Calculated properties

(1 0 0) CrFe3Ir4 surface in I4/mmm, 9.3 Å slab; r2SCAN meta-GGA (remark: doubtful: it includes the strain energy of another functional's geometry); surface energy: 3.0 J m⁻²
(1 0 0) CaGaIr2Y surface in Imm2, 10.1 Å slab; HSEsol; density of states within about 0.2 eV of the Fermi energy: 0.357 states/eV per atom